## a-InZnO (In:Zn = 1:3), In atom (bonded to 5 O; 3.33 Å from the defect) (the higher in coupling of 2 such) at an O vacancy holding two H (charge 0; as two H on metals; the missing O was bonded to 1 In and 3 Zn; nearest metals In at 2.0 Å, Zn at 2.1 Å, Zn at 2.1 Å, Zn at 2.3 Å and In at 3.3 Å)
HSE06 on r2SCAN geometries results
remark: such values missed their lab check, which had only other elements; a learned potential made the glass
nuclear quadrupole interaction constant C_Q(¹¹⁵In): 329 MHz

## a-GaZnO (Ga:Zn = 1:1), Zn atom (bonded to 4 O; 3.28 Å from the defect) at interstitial H (charge -1; as a hydroxyl; nearest metals Ga at 2.4 Å, Zn at 2.5 Å, Zn at 2.5 Å, Ga at 2.8 Å and Ga at 3.0 Å)
r2SCAN results
remark: not checked against measurements; a learned potential made the glass; metals trap two of the electrons; without the cell's charged background, about 0.2 eV higher per unit of positive charge; with the core hole its sign may differ
ΔEB(Zn 1s, initial state) with respect to the pristine-film Zn average: 0.17 eV
Zn 1s binding energy shift in the initial-state approximation, relative to the same atom without the defect: 0.15 eV